Relaxed structures from a DFT study of a Ga dangling bond (backed by three N) near the interface of SiO2 on the polar faces of Al0.25Ga0.75N

They can include metastable forms and reference structures, such as a clean host or a free molecule. Learned potentials proposed many of the starting structures, and made any amorphous part.

A reaction's end (Al20Ga59H9N76O73Si33), relaxed in r2SCAN:
270
Lattice="11.4786 0 0 -0.4415 11.4701 0 0.8757 -0.6175 24.9292" pbc="T T T"
N 2.272 8.842 0.432
N 8.467 7.188 0.489
N 4.6 11.063 0.557
N 9.375 4.161 0.661
N 6.219 4.899 0.729
N 3.278 5.722 0.693
N 0.135 6.446 0.68
N 5.403 7.938 0.66
N 7.195 1.909 0.846
N 1.011 3.396 0.826
N 10.723 9.562 0.825
N 7.755 10.331 0.812
N 1.842 0.409 0.866
N 10.347 1.139 0.911
N 4.108 2.703 0.941
Ga 8.006 5.411 1.24
Ga 1.898 7.029 1.243
Ga 10.267 7.711 1.216
Ga 4.073 9.302 1.192
Ga 6.764 0.089 1.325
Ga 3.72 0.85 1.278
Ga 11.128 4.698 1.313
Ga 7.191 8.525 1.293
Al 1.019 10.06 1.269
Al 0.565 1.661 1.444
Ga 8.982 2.396 1.383
Ga 2.763 3.981 1.404
Al 4.998 6.181 1.358
Al 9.456 10.857 1.409
Ga 5.885 3.175 1.488
N 8.006 5.448 3.225
N 1.951 7.005 3.231
N 10.246 7.716 3.192
N 7.131 8.489 3.238
N 4.085 9.225 3.194
N 1.073 9.975 3.18
N 6.747 0.091 3.275
N 3.705 0.856 3.258
N 0.601 1.65 3.305
N 8.94 2.409 3.326
N 2.786 3.999 3.337
N 11.142 4.687 3.257
N 4.985 6.22 3.262
N 9.413 10.795 3.281
N 5.883 3.207 3.4
Ga 1.928 0.326 3.84
Ga 0.139 6.476 3.844
Ga 10.747 9.499 3.833
Ga 10.291 1.126 3.894
Ga 4.095 2.654 3.929
Ga 1.011 3.445 3.923
Ga 9.365 4.211 3.904
Al 6.294 4.974 3.912
Al 3.243 5.743 3.891
Ga 8.482 7.221 3.871
Al 5.4 7.99 3.852
Al 2.364 8.754 3.85
Ga 7.629 10.278 3.896
Ga 4.55 11.02 3.894
Ga 7.178 1.87 3.955
N 1.917 0.328 5.782
N 10.283 1.116 5.822
N 6.3 4.964 5.811
N 3.217 5.74 5.8
N 0.163 6.438 5.815
N 8.482 7.237 5.822
N 5.394 8.024 5.768
N 2.392 8.722 5.771
N 10.731 9.502 5.777
N 7.585 10.31 5.85
N 7.156 1.829 5.893
N 4.088 2.647 5.876
N 0.98 3.454 5.856
N 9.416 4.215 5.851
N 4.576 11 5.858
Ga 3.681 0.827 6.449
Ga 0.589 1.621 6.395
Ga 8.947 2.399 6.432
Al 11.156 4.69 6.435
Al 1.904 6.97 6.379
Ga 10.268 7.717 6.407
Al 4.121 9.254 6.44
Ga 1.03 10.005 6.382
Ga 9.39 10.788 6.408
Al 6.73 0.078 6.489
Ga 5.871 3.179 6.491
Ga 2.763 3.949 6.463
Ga 8.054 5.457 6.509
Ga 4.994 6.246 6.49
Ga 7.155 8.512 6.49
N 0.631 1.577 8.316
N 8.943 2.388 8.345
N 11.154 4.648 8.327
N 1.906 6.936 8.274
N 10.235 7.711 8.343
N 1.03 10.037 8.328
N 9.394 10.787 8.34
N 6.716 0.09 8.393
N 3.645 0.865 8.396
N 2.798 3.904 8.44
N 4.161 9.229 8.358
N 5.84 3.211 8.456
N 8.006 5.43 8.467
N 5.045 6.246 8.494
N 7.123 8.493 8.459
Al 1.904 0.332 8.916
Ga 10.311 1.129 8.921
Al 4.112 2.616 8.948
Ga 0.107 6.45 8.923
Ga 2.366 8.724 8.869
Ga 10.705 9.494 8.919
Ga 7.196 1.882 9.031
Ga 0.973 3.346 8.995
Ga 9.383 4.149 9.023
Ga 3.254 5.722 8.997
Ga 7.636 10.297 9.039
Al 6.297 4.94 9.14
Ga 8.479 7.23 9.097
Al 5.416 8.016 9.15
Ga 4.511 11.042 9.09
N 1.867 0.254 10.769
N 10.372 1.209 10.793
N 4.08 2.634 10.822
N 0.142 6.461 10.836
N 2.342 8.642 10.809
N 10.721 9.48 10.87
N 7.266 1.888 10.97
N 0.988 3.269 11.001
N 9.417 4.083 10.951
N 8.49 7.232 11.043
N 7.722 10.34 10.977
N 6.303 4.925 11.111
N 3.2 5.728 11.05
N 5.356 8.078 11.12
N 4.451 11.032 11.088
Ga 2.751 3.89 11.216
Ga 1.032 9.957 11.18
Al 1.832 6.948 11.337
Ga 9.554 10.909 11.42
Ga 11.184 4.657 11.49
Ga 6.747 0.117 11.607
Ga 3.56 0.929 11.646
Al 9.044 2.314 11.557
Ga 5.851 3.063 11.59
Al 0.65 1.394 11.708
Ga 8.158 5.401 11.679
Ga 10.284 7.724 11.673
Ga 7.228 8.584 11.735
Al 3.933 9.281 11.687
Ga 5.013 6.247 11.824
O 11.202 0.159 12.93
N 2.23 1.437 13.033
O 5.317 2.152 13.113
O 9.296 1.924 13.242
O 11.481 5.14 13.234
H 1.301 6.58 13.242
H 1.824 7.16 13.247
H 10.532 7.885 13.18
O 2.955 9.246 13.197
O 6.859 -0.112 13.373
O 8.789 5.307 13.38
O 7.434 8.9 13.528
H 2.533 2.189 13.649
H 2.059 0.672 13.685
O 4.971 6.194 13.661
Si 10.139 0.803 14.044
Si 10.175 5.235 14.185
Si 7.302 10.344 14.247
O 8.786 11.015 14.517
Si 5.374 2.467 14.686
Si 3.113 9.314 14.819
O 6.54 3.59 14.867
O 3.865 3.017 15.019
O 3.918 10.69 15.002
O 10.262 3.936 15.143
Si 4.384 6.47 15.14
O 11.028 1.45 15.242
O 10.261 6.513 15.208
O 3.066 5.486 15.329
O 3.899 8 15.282
O 1.325 3.398 15.621
O 5.722 1.268 15.714
O 6.491 10.303 15.661
Si 2.832 3.958 15.835
O 1.78 9.383 15.751
Si 11.263 2.932 15.883
Si 5.58 -0.329 15.956
O 7.989 5.502 16.026
Si 7.34 4.01 16.201
Si 9.129 6.637 16.346
O 5.369 6.315 16.437
O 8.689 8.205 16.497
O 8.365 2.869 16.71
O 10.911 9.672 16.678
Si 0.962 9.381 17.155
Si 9.461 9.366 17.339
O 3.182 3.849 17.385
O 6.238 4.099 17.398
O 4.66 10.754 17.44
O 10.848 2.917 17.462
O 8.556 10.688 17.596
Si 5.829 5.604 17.835
O 9.697 6.222 17.808
Si 9.314 2.853 18.036
O 1.069 7.966 17.978
O 1.469 10.563 18.179
O 7.144 6.182 18.626
Si 3.242 4.638 18.783
O 9.833 8.856 18.839
Si 8.5 0.008 18.944
O 9.091 1.505 18.878
O 1.954 5.601 18.906
O 4.582 5.554 18.857
Si 5.366 -0.348 18.983
O 8.89 4.093 19.003
Si 8.681 5.706 18.965
O 6.918 0.034 19.109
O 4.527 1.004 19.277
Si 1.481 7.094 19.298
Si 1.674 -0.379 19.712
O 3.306 3.46 19.865
O 4.508 9.813 19.863
O 2.065 1.172 19.965
O 2.74 7.827 19.995
O 11.168 10.847 20.09
Si 3.515 1.896 20.173
Si 9.952 9.793 20.161
O 8.627 10.702 20.256
O 9.113 6.367 20.364
O 11.741 6.874 20.366
Si 3.309 9.15 20.729
O 2.119 10.247 20.769
Si 10.334 7.102 21.125
O 10.13 8.696 21.316
O 4.194 1.946 21.637
O 5.775 -0.196 22.056
O 3.645 8.725 22.267
Si 5.199 1.184 22.624
O 10.201 6.49 22.656
O 6.158 8.65 23.124
O 5.355 4.224 23.191
O 1.563 7.307 23.209
O 8.771 4.11 23.348
O 11.489 4.243 23.264
O 2.747 4.715 23.315
O 10.171 1.912 23.361
O 6.4 1.96 23.395
O 7.412 6.272 23.376
O 8.183 -0.548 23.535
O 1.541 0.887 23.482
O 4.674 6.63 23.515
O 8.735 8.345 23.53
Si 2.679 8.391 23.547
Ga 5.996 10.388 23.484
O 10.32 10.364 23.594
Ga 7.009 3.74 23.714
Ga 1.172 5.571 23.653
Si 8.966 6.765 23.681
O 1.943 9.857 23.67
O 4.129 0.591 23.772
Si 10.194 3.459 23.772
Si 4.197 5.093 23.817
Si 6.15 7.249 23.809
Ga 11.27 0.603 23.86
Si 2.685 -0.068 24.038
Si 8.845 9.872 23.97
H 8.03 1.267 24.75
H 1.916 2.763 24.73
H 11.549 9.036 24.733
H 5.099 2.139 24.859

A reaction's end (Al20Ga59H9N76O73Si33), relaxed in HSE06:
270
Lattice="11.4786 0 0 -0.4415 11.4701 0 0.8757 -0.6175 24.9292" pbc="T T T"
N 2.261 8.831 0.441
N 8.452 7.178 0.5
N 4.577 11.047 0.581
N 9.354 4.151 0.673
N 6.197 4.884 0.735
N 3.254 5.708 0.702
N 0.117 6.438 0.688
N 5.384 7.918 0.677
N 0.987 3.384 0.839
N 10.709 9.551 0.835
N 7.732 10.308 0.837
N 1.828 0.4 0.866
N 10.323 1.131 0.928
N 7.173 1.895 0.861
N 4.082 2.686 0.95
Ga 7.982 5.399 1.243
Ga 1.878 7.02 1.249
Ga 10.25 7.701 1.225
Ga 4.051 9.283 1.205
Ga 6.744 0.075 1.339
Ga 3.695 0.836 1.298
Ga 11.107 4.69 1.32
Ga 7.17 8.503 1.304
Al 1.004 10.051 1.272
Ga 8.957 2.387 1.393
Ga 2.738 3.967 1.411
Al 4.974 6.162 1.365
Al 9.438 10.846 1.415
Al 0.544 1.647 1.451
Ga 5.859 3.161 1.49
N 7.973 5.435 3.226
N 1.917 6.997 3.236
N 10.216 7.704 3.198
N 7.097 8.471 3.244
N 4.049 9.21 3.203
N 1.044 9.967 3.188
N 6.711 0.079 3.285
N 3.667 0.842 3.271
N 0.57 1.635 3.312
N 8.908 2.397 3.333
N 2.75 3.988 3.342
N 11.111 4.679 3.264
N 4.949 6.204 3.264
N 9.382 10.781 3.288
N 5.848 3.195 3.398
Ga 10.718 9.487 3.834
Ga 1.892 0.314 3.856
Ga 10.258 1.115 3.893
Ga 4.061 2.644 3.928
Ga 0.974 3.431 3.926
Ga 9.332 4.199 3.904
Al 6.258 4.96 3.91
Al 3.204 5.734 3.895
Ga 0.109 6.466 3.852
Ga 8.45 7.206 3.87
Al 5.361 7.972 3.851
Al 2.326 8.741 3.861
Ga 7.593 10.262 3.889
Ga 4.511 11.005 3.896
Ga 7.144 1.862 3.953
N 1.865 0.32 5.803
N 10.237 1.102 5.824
N 9.372 4.202 5.847
N 6.252 4.951 5.805
N 3.166 5.732 5.798
N 0.12 6.432 5.824
N 8.444 7.223 5.816
N 5.341 8.004 5.76
N 2.335 8.714 5.786
N 10.693 9.492 5.781
N 7.538 10.292 5.84
N 7.111 1.824 5.888
N 4.043 2.633 5.864
N 0.932 3.436 5.855
N 4.521 10.987 5.856
Ga 3.633 0.827 6.45
Ga 0.533 1.614 6.416
Ga 8.902 2.388 6.425
Al 11.112 4.679 6.429
Al 1.861 6.957 6.399
Ga 10.224 7.712 6.409
Al 4.071 9.235 6.427
Ga 0.98 10.001 6.406
Ga 9.342 10.771 6.39
Al 6.681 0.069 6.459
Ga 5.815 3.169 6.488
Ga 2.719 3.936 6.453
Ga 8.006 5.443 6.494
Ga 4.94 6.226 6.488
Ga 7.102 8.487 6.464
N 0.544 1.573 8.349
N 8.888 2.377 8.341
N 11.104 4.647 8.313
N 1.86 6.93 8.303
N 10.18 7.72 8.348
N 4.098 9.205 8.341
N 9.322 10.759 8.32
N 6.655 0.086 8.351
N 3.588 0.862 8.396
N 5.774 3.203 8.447
N 2.748 3.888 8.397
N 7.954 5.415 8.444
N 7.056 8.455 8.425
N 0.965 10.045 8.375
N 4.984 6.217 8.48
Al 1.85 0.354 8.917
Ga 10.21 1.086 8.909
Ga 11.522 6.443 8.904
Ga 2.311 8.724 8.878
Ga 10.627 9.496 8.949
Ga 7.126 1.882 8.997
Al 4.037 2.629 8.984
Ga 0.956 3.373 8.997
Ga 9.336 4.147 9.001
Ga 3.205 5.66 9.033
Ga 7.547 10.264 8.959
Ga 4.46 11.016 9.028
Al 6.247 4.929 9.131
Ga 8.423 7.205 9.075
Al 5.35 7.979 9.121
N 1.803 0.338 10.806
N 10.187 1.095 10.814
N 4.006 2.622 10.841
N 11.552 6.474 10.819
N 2.253 8.683 10.843
N 7.188 1.88 10.93
N 0.92 3.284 10.943
N 9.362 4.088 10.92
N 10.625 9.526 10.934
N 7.565 10.276 10.874
N 3.13 5.705 11.03
N 8.446 7.21 11.017
N 4.404 10.976 11.006
N 6.259 4.918 11.093
N 5.284 8.034 11.087
Al 1.786 6.933 11.196
Ga 0.942 10.015 11.169
Al 0.437 1.511 11.429
Ga 6.663 0.1 11.496
Ga 3.566 0.876 11.525
Al 8.938 2.347 11.52
Ga 11.134 4.656 11.492
Ga 9.299 10.818 11.457
Ga 5.775 3.067 11.57
Ga 2.681 3.849 11.644
Ga 7.138 8.521 11.646
Ga 8.111 5.39 11.692
Ga 10.23 7.708 11.686
Al 3.897 9.247 11.677
Ga 4.923 6.203 11.8
O 11.687 0.915 13.065
O 9.314 2.152 13.209
O 5.415 2.267 13.176
H 2.705 3.773 13.18
O 11.444 5.179 13.203
H 10.494 7.881 13.191
O 6.866 -0.109 13.261
O 3.062 9.244 13.252
N 3.045 0.818 13.437
O 8.782 5.329 13.387
O 7.511 8.916 13.402
H 2.068 0.55 13.574
O 4.996 6.188 13.639
O 9.043 11.062 13.673
Si 10.295 1.085 13.892
H 3.152 1.736 13.87
H 3.657 0.193 13.964
Si 7.469 10.405 13.991
Si 10.178 5.276 14.187
Si 5.487 2.476 14.752
Si 3.234 9.227 14.869
O 6.598 3.628 14.982
Si 4.395 6.351 15.122
O 4.263 10.457 15.079
O 3.96 2.843 15.217
O 10.335 4.019 15.199
O 10.25 6.565 15.205
O 3.129 5.321 15.284
O 3.809 7.831 15.341
O 10.761 1.475 15.392
O 6.946 10.474 15.529
O 1.35 3.225 15.631
O 5.896 1.206 15.665
O 1.908 9.48 15.79
Si 5.928 -0.381 15.933
Si 11.249 2.945 15.946
Si 2.845 3.833 15.851
O 8.03 5.544 16.099
Si 7.402 4.05 16.301
O 5.412 6.246 16.404
Si 9.175 6.68 16.391
O 8.768 8.256 16.581
O 10.991 9.699 16.717
O 8.435 2.921 16.805
Si 1.05 9.399 17.173
O 3.103 3.868 17.421
Si 9.554 9.404 17.423
O 5.124 10.697 17.446
O 10.905 2.999 17.541
O 6.306 4.115 17.502
O 8.652 10.727 17.712
Si 5.864 5.631 17.848
O 9.738 6.256 17.85
O 1.142 7.968 17.971
Si 9.381 2.918 18.128
O 1.56 10.561 18.208
O 7.168 6.238 18.646
Si 3.276 4.66 18.796
O 4.589 5.615 18.827
O 9.959 8.907 18.912
Si 5.542 -0.361 19.004
O 9.187 1.565 18.968
O 1.994 5.614 19.006
Si 8.705 5.765 19.002
Si 8.62 0.063 19.064
O 8.931 4.157 19.084
O 4.605 0.952 19.184
O 7.048 0.089 19.32
Si 1.52 7.121 19.323
Si 1.792 -0.34 19.724
O 3.469 3.468 19.845
O 4.611 9.796 19.847
O 2.166 1.22 19.902
O 2.759 7.894 20.006
Si 3.64 1.891 20.1
Si 10.083 9.834 20.238
O 11.309 10.869 20.161
O 9.125 6.46 20.387
O 11.766 6.906 20.377
O 8.783 10.764 20.357
Si 3.396 9.183 20.738
O 2.275 10.344 20.787
Si 10.371 7.137 21.155
O 10.227 8.73 21.386
O 4.303 1.911 21.564
O 5.772 -0.238 22.108
O 3.671 8.72 22.28
Si 5.217 1.161 22.632
O 10.205 6.494 22.672
O 5.342 4.211 23.208
O 1.583 7.295 23.217
O 6.16 8.627 23.158
O 11.474 4.242 23.287
O 2.738 4.702 23.327
O 6.402 1.945 23.412
O 10.162 1.911 23.375
O 8.76 4.106 23.365
O 7.408 6.26 23.392
O 1.516 0.871 23.505
O 4.667 6.613 23.531
O 8.728 8.334 23.542
Si 2.691 8.385 23.549
Ga 5.988 10.358 23.53
O 8.169 -0.564 23.577
O 10.302 10.354 23.65
Ga 6.998 3.726 23.72
Ga 1.169 5.563 23.664
Si 8.961 6.755 23.689
O 1.959 9.851 23.672
O 4.098 0.624 23.755
Si 10.181 3.455 23.786
Si 4.186 5.079 23.829
Si 6.144 7.225 23.83
Ga 11.247 0.597 23.879
Si 2.676 -0.071 24.039
Si 8.828 9.853 24.002
H 1.889 2.742 24.744
H 11.533 9.033 24.746
H 8.005 1.248 24.767
H 5.063 2.112 24.869

A reaction's end (Al20Ga59H9N76O73Si33), relaxed in HSE06:
270
Lattice="11.4786 0 0 -0.4415 11.4701 0 0.8757 -0.6175 24.9292" pbc="T T T"
N 2.281 8.842 0.445
N 8.472 7.193 0.495
N 4.605 11.065 0.574
N 9.38 4.165 0.672
N 6.222 4.9 0.738
N 3.283 5.723 0.703
N 0.143 6.447 0.694
N 5.408 7.94 0.674
N 1.017 3.396 0.84
N 10.73 9.563 0.837
N 7.758 10.331 0.832
N 1.851 0.41 0.882
N 10.349 1.143 0.925
N 7.199 1.912 0.86
N 4.114 2.701 0.952
Ga 8.008 5.415 1.243
Ga 10.274 7.713 1.224
Ga 4.078 9.305 1.202
Ga 6.768 0.092 1.337
Ga 3.726 0.851 1.295
Ga 11.134 4.699 1.322
Ga 1.905 7.031 1.252
Ga 7.196 8.524 1.302
Al 1.026 10.061 1.276
Ga 8.985 2.401 1.393
Ga 2.77 3.981 1.411
Al 5.003 6.182 1.366
Al 9.463 10.86 1.417
Al 0.569 1.661 1.454
Ga 5.888 3.178 1.498
N 8.01 5.45 3.228
N 1.955 7.006 3.238
N 10.249 7.716 3.197
N 7.135 8.489 3.244
N 4.089 9.227 3.2
N 1.079 9.975 3.188
N 6.75 0.093 3.284
N 3.71 0.858 3.271
N 0.605 1.651 3.313
N 8.942 2.411 3.333
N 2.79 4.001 3.343
N 11.145 4.689 3.264
N 4.988 6.221 3.268
N 9.416 10.795 3.288
N 5.886 3.209 3.408
Ga 1.933 0.325 3.843
Ga 0.143 6.478 3.847
Ga 10.751 9.499 3.834
Ga 10.293 1.128 3.893
Ga 4.099 2.658 3.936
Ga 1.014 3.448 3.925
Ga 9.368 4.213 3.907
Al 6.298 4.976 3.914
Al 3.246 5.745 3.896
Ga 8.483 7.222 3.874
Al 5.402 7.991 3.855
Al 2.369 8.753 3.855
Ga 7.63 10.279 3.897
Ga 4.554 11.02 3.9
Ga 7.182 1.872 3.959
N 1.92 0.328 5.784
N 10.284 1.117 5.821
N 6.302 4.965 5.812
N 3.22 5.74 5.803
N 0.165 6.44 5.816
N 8.483 7.239 5.822
N 5.396 8.024 5.768
N 2.394 8.723 5.774
N 10.734 9.502 5.777
N 7.587 10.31 5.849
N 7.158 1.831 5.895
N 4.089 2.648 5.88
N 0.983 3.455 5.856
N 9.417 4.216 5.851
N 4.577 11 5.86
Ga 3.683 0.828 6.446
Ga 0.591 1.622 6.389
Ga 8.95 2.399 6.429
Al 11.158 4.691 6.432
Al 1.907 6.971 6.377
Ga 10.27 7.718 6.405
Al 4.125 9.254 6.438
Ga 1.032 10.006 6.38
Ga 9.391 10.789 6.403
Al 6.732 0.078 6.487
Ga 5.872 3.18 6.488
Ga 2.764 3.95 6.464
Ga 8.055 5.459 6.506
Ga 4.996 6.248 6.486
Ga 7.155 8.514 6.487
N 0.63 1.579 8.307
N 8.943 2.388 8.34
N 11.154 4.647 8.322
N 1.909 6.938 8.271
N 10.235 7.711 8.338
N 1.031 10.036 8.325
N 9.393 10.787 8.333
N 6.716 0.091 8.388
N 3.646 0.865 8.389
N 5.841 3.213 8.45
N 2.798 3.906 8.439
N 4.162 9.229 8.353
N 8.006 5.431 8.462
N 5.046 6.248 8.487
N 7.124 8.495 8.454
Al 1.902 0.335 8.903
Ga 10.311 1.129 8.908
Al 4.113 2.617 8.939
Ga 0.108 6.449 8.911
Ga 2.37 8.724 8.862
Ga 10.703 9.494 8.909
Ga 7.195 1.884 9.021
Ga 0.972 3.346 8.987
Ga 9.381 4.15 9.013
Ga 3.258 5.724 8.99
Ga 7.635 10.299 9.029
Al 6.297 4.943 9.135
Ga 8.478 7.229 9.089
Al 5.418 8.016 9.144
Ga 4.511 11.04 9.08
N 1.862 0.254 10.753
N 10.372 1.21 10.778
N 4.081 2.634 10.811
N 0.143 6.459 10.821
N 2.34 8.645 10.803
N 9.416 4.087 10.938
N 10.719 9.482 10.859
N 7.263 1.889 10.959
N 0.987 3.274 10.989
N 3.2 5.727 11.038
N 8.489 7.232 11.033
N 7.723 10.343 10.965
N 6.301 4.926 11.102
N 5.357 8.078 11.112
N 4.447 11.032 11.073
Ga 2.75 3.889 11.193
Ga 1.027 9.958 11.154
Al 1.833 6.947 11.316
Ga 9.555 10.913 11.405
Al 9.044 2.316 11.535
Ga 11.182 4.658 11.481
Ga 6.746 0.117 11.591
Ga 3.553 0.927 11.618
Ga 5.85 3.064 11.579
Al 0.647 1.398 11.687
Ga 8.155 5.402 11.667
Ga 10.286 7.723 11.656
Ga 7.229 8.588 11.72
Al 3.934 9.281 11.679
Ga 5.01 6.248 11.816
O 11.194 0.168 12.913
N 2.231 1.426 13.008
O 5.313 2.18 13.11
O 9.295 1.932 13.219
O 11.46 5.153 13.223
H 1.275 6.573 13.212
H 1.811 7.144 13.224
H 10.541 7.878 13.168
O 2.97 9.237 13.195
O 6.84 -0.12 13.355
O 8.777 5.301 13.369
O 7.436 8.91 13.509
H 2.047 0.65 13.64
H 2.529 2.163 13.641
O 4.968 6.195 13.653
Si 10.132 0.813 14.022
Si 10.158 5.239 14.176
Si 7.296 10.351 14.226
O 8.775 11.03 14.486
Si 5.36 2.461 14.686
Si 3.108 9.293 14.816
O 6.515 3.588 14.888
O 3.847 2.985 15.031
O 3.909 10.664 15.025
O 10.26 3.944 15.135
Si 4.378 6.453 15.131
O 11.013 1.458 15.224
O 10.232 6.514 15.199
O 3.07 5.459 15.305
O 3.88 7.975 15.281
O 1.314 3.392 15.618
O 6.493 10.303 15.642
O 5.712 1.251 15.696
O 1.77 9.359 15.743
Si 2.821 3.944 15.831
Si 11.252 2.933 15.873
Si 5.581 -0.341 15.952
O 7.968 5.504 16.026
Si 7.323 4.013 16.21
Si 9.109 6.635 16.344
O 5.355 6.3 16.435
O 8.682 8.202 16.507
O 8.357 2.881 16.711
O 10.909 9.653 16.683
Si 0.96 9.364 17.15
Si 9.459 9.359 17.345
O 3.159 3.86 17.383
O 6.233 4.098 17.413
O 4.691 10.749 17.445
O 10.836 2.914 17.451
O 8.559 10.682 17.603
Si 5.818 5.602 17.837
O 9.678 6.214 17.8
Si 9.307 2.856 18.031
O 1.075 7.954 17.981
O 1.465 10.548 18.168
O 7.133 6.178 18.629
Si 3.235 4.632 18.786
O 9.831 8.856 18.844
Si 8.506 0.007 18.946
O 9.082 1.507 18.867
O 1.948 5.591 18.933
O 4.571 5.552 18.855
Si 5.38 -0.36 18.989
O 8.886 4.091 19.004
Si 8.67 5.701 18.962
O 6.928 0.019 19.131
O 4.54 0.991 19.279
Si 1.478 7.088 19.306
Si 1.682 -0.391 19.699
O 3.314 3.444 19.854
O 4.513 9.805 19.868
O 2.078 1.157 19.951
O 2.739 7.82 19.997
O 11.181 10.835 20.088
Si 3.525 1.883 20.166
Si 9.957 9.794 20.16
O 8.646 10.716 20.257
O 9.11 6.365 20.355
O 11.733 6.883 20.37
Si 3.311 9.14 20.727
O 2.125 10.237 20.755
Si 10.322 7.104 21.12
O 10.118 8.697 21.315
O 4.197 1.937 21.631
O 5.781 -0.188 22.083
O 3.638 8.719 22.267
Si 5.195 1.189 22.633
O 10.182 6.497 22.65
O 6.153 8.655 23.15
O 5.369 4.255 23.191
O 1.573 7.308 23.235
O 11.485 4.263 23.281
O 2.76 4.718 23.331
O 10.19 1.924 23.373
O 6.383 1.977 23.405
O 8.773 4.11 23.367
O 7.412 6.281 23.39
O 1.544 0.881 23.512
O 4.672 6.644 23.539
O 8.731 8.352 23.548
Ga 6.002 10.394 23.504
O 8.188 -0.546 23.565
Si 2.691 8.389 23.56
O 10.32 10.366 23.628
Ga 7.01 3.747 23.721
Ga 1.188 5.571 23.67
Si 8.965 6.773 23.689
O 1.964 9.858 23.691
O 4.127 0.602 23.781
Si 10.198 3.468 23.785
Si 4.207 5.103 23.829
Si 6.153 7.254 23.827
Ga 11.272 0.605 23.875
Si 8.847 9.874 23.996
Si 2.693 -0.067 24.058
H 1.92 2.754 24.746
H 11.556 9.044 24.747
H 8.033 1.267 24.766
H 5.108 2.127 24.872
